DFT results

Within PBEsol, the band of the rock of CH3 bonded to Si (mixed with the antisymmetric Si-C stretch of CH3 bonded to Si; the 3rd highest in wavenumber of 3 such; 2 modes per cell) at the reacting site before the step O-SiMe3* + AlMe3 → O-AlMe2* + SiMe4 (earlier: SiMe3(NMe2) binds at O-H and loses NMe2 as HNMe2) on α-cristobalite SiO2(101) with 4.9 single silanols per nm² (1.6 nm² cell) (remark: not checked against measurements; less sure, as it couples to atoms that were held) is found to have an infrared intensity I⊥ (per cell, field perpendicular to the surface plane) of 0.1 km/mol.
Within r²SCAN+rVV10, the band of the Sn-H stretch of SnH3 bonded to Si (the lower in wavenumber of 2 such; one mode per cell) at the reacting site after the step SnH4(g) → SnH3* + H* (at the two atoms of one dimer (bare Si and bare Si)) on clean 2×1-reconstructed Si(001) surface (cell area 2.4 nm²) (remark: not checked against measurements; the product may have lower forms) is found to have an infrared intensity I⊥ (per cell, field perpendicular to the surface plane) of 0.2 km/mol.